Formula & Case & Method & Remark & Calculated mean energy of the third-lowest impurity band in the gap (above the valence band edge) [eV] & Calculated bottom of the third-lowest impurity band in the gap (above the valence band edge) [eV] & Calculated top of the third-lowest impurity band in the gap (above the valence band edge) [eV] & Filling of the third-lowest impurity band in the gap [%] & Share on Pb of the third-lowest impurity band in the gap [%] & Share on Pb's neighbors of the third-lowest impurity band in the gap [%] \\
\hline
Pb-doped 4H-SiC (P6₃mc, 3.0×10²¹ cm⁻³, 6.25% of C sites substituted) & ordered neutral h-site dopants, 4 Si neighbors, undoped-host lattice (r2SCAN), site sym. 3m, w/o SOC & TASK on r2SCAN geometries & not checked against measurements; the structure may be peculiar to so small a cell; another form is close in energy, and other methods may prefer it; the doped cell is a semimetal & 2.93 & 2.53 & 3.54 & 19 & 35 & 23 \\